{"formula": "(013)-oriented YMgCo2Ni2 surface", "sg": "Imm2", "xc": "r2SCAN meta-GGA", "E_surf [J/m²]": 1.77}
{"formula": "(120)-oriented LaSiAs3 surface", "sg": "Pna21", "xc": "r2SCAN meta-GGA", "E_surf [J/m²]": 0.64}
{"formula": "(100)-oriented Fe2CoAl surface", "sg": "F-43m", "xc": "r2SCAN meta-GGA", "E_surf [J/m²]": 2.33}
{"formula": "(201)-oriented Sc4SbS3 surface", "sg": "Cmmm", "xc": "r2SCAN meta-GGA", "E_surf [J/m²]": 0.49}
{"formula": "cyanuric chloride (C3N3Cl3)", "sg": "C2/c", "case": "(31-1) surface plane", "xc": "r2SCAN+D4", "E_surf [J/m²]": 0.15}
{"formula": "(11-20)-oriented Li3V2Sb4 surface", "sg": "P63/mmc", "xc": "DFT (PBEsol)", "E_surf [J/m²]": 0.88}
{"formula": "(10-1)-oriented HfZr5N6 surface", "sg": "C2/m", "xc": "r2SCAN meta-GGA", "E_surf [J/m²]": 1.59}
{"formula": "(001)-oriented alpha-Sr2VO4 surface", "sg": "I4/mmm", "xc": "r2SCAN meta-GGA", "E_surf [J/m²]": 0.73}
{"formula": "ZrTiAs", "sg": "I4/mmm", "case": "(001) surface", "xc": "r2SCAN meta-GGA", "E_surf [J/m²]": 1.89}
{"formula": "(10-2)-oriented HfSe2S surface", "sg": "P21/m", "xc": "r2SCAN meta-GGA", "E_surf [J/m²]": 0.13}
{"formula": "nickeline (nickel arsenide)", "sg": "P63/mmc", "case": "(10-11) surface plane, no spin", "xc": "r2SCAN+rVV10", "remark": "perhaps lowered by a distortion", "E_surf [J/m²]": 1.19}
{"formula": "TiVB2", "sg": "Amm2", "case": "(111) surface", "xc": "r2SCAN meta-GGA", "E_surf [J/m²]": 3.22}
{"formula": "(001)-oriented Li4PdAl3 surface", "sg": "P-4m2", "xc": "r2SCAN meta-GGA", "E_surf [J/m²]": 1.02}
{"formula": "(110)-oriented Y12Ni6Pb surface", "sg": "Im-3", "case": "no spin", "xc": "DFT (PBEsol)", "E_surf [J/m²]": 1.19}
{"formula": "MnFeCo2", "sg": "P4/mmm", "case": "(001) surface", "xc": "r2SCAN meta-GGA", "E_surf [J/m²]": 2.65}
{"formula": "(0001)-oriented FeCo4Ni4 surface", "sg": "P-3m1", "xc": "r2SCAN meta-GGA", "E_surf [J/m²]": 1.96}
{"formula": "CsAg3Se2", "sg": "C2/m", "case": "(310) surface", "xc": "r2SCAN meta-GGA", "E_surf [J/m²]": 0.30}
{"formula": "(112)-oriented ScAu2 surface", "sg": "I4/mmm", "xc": "r2SCAN meta-GGA", "E_surf [J/m²]": 1.38}
{"formula": "(0001)-oriented LiSiB surface", "sg": "P63mc", "xc": "r2SCAN meta-GGA", "remark": "may be polar", "E_surf [J/m²]": 1.62}
{"formula": "(110)-oriented α-PbO2-type manganese(II) fluoride surface", "xc": "r2SCAN+U", "E_surf [J/m²]": 0.60}
{"formula": "(10-15)-oriented ordered MoSe0.5S1.5 surface", "sg": "P3m1", "xc": "r2SCAN+rVV10", "remark": "may be polar", "E_surf [J/m²]": 1.19}
{"formula": "(110)-oriented MnNi6Al surface", "sg": "Fm-3m", "xc": "r2SCAN meta-GGA", "E_surf [J/m²]": 2.44}
{"formula": "Sc3CoC4", "sg": "Immm", "case": "(100) surface", "xc": "r2SCAN meta-GGA", "E_surf [J/m²]": 2.26}
{"formula": "(0001)-oriented InSiS3 surface", "sg": "P-31m", "xc": "r2SCAN meta-GGA", "E_surf [J/m²]": 0.03}
{"formula": "tristrontium silicate (Sr3SiO5)", "sg": "I4/mcm", "case": "(301) surface plane", "xc": "r2SCAN meta-GGA", "remark": "may be polar", "E_surf [J/m²]": 1.17}
{"formula": "Ca5Ni3", "sg": "C2/m", "case": "(001) surface, no spin", "xc": "r2SCAN meta-GGA", "E_surf [J/m²]": 0.35}
{"formula": "(011)-oriented RbGd2CuTe4 surface", "sg": "Cmcm", "xc": "r2SCAN meta-GGA", "remark": "may be polar", "E_surf [J/m²]": 0.42}
{"formula": "Hf6FeGa2", "sg": "P-62m", "case": "(11-20) surface", "xc": "r2SCAN meta-GGA", "E_surf [J/m²]": 1.85}
{"formula": "(102)-oriented Ca3Ga2O6 surface", "sg": "I4/mmm", "xc": "r2SCAN meta-GGA", "E_surf [J/m²]": 1.08}
{"formula": "tolovkite (IrSbS)", "sg": "P213", "case": "(110) surface plane", "xc": "r2SCAN meta-GGA", "E_surf [J/m²]": 1.62}
{"formula": "(211)-oriented chalcopyrite zinc germanium phosphide surface", "sg": "I-42d", "xc": "r2SCAN meta-GGA", "E_surf [J/m²]": 0.97}
{"formula": "(012)-oriented La2Ir5B4 surface", "sg": "Fmmm", "xc": "r2SCAN meta-GGA", "E_surf [J/m²]": 1.85}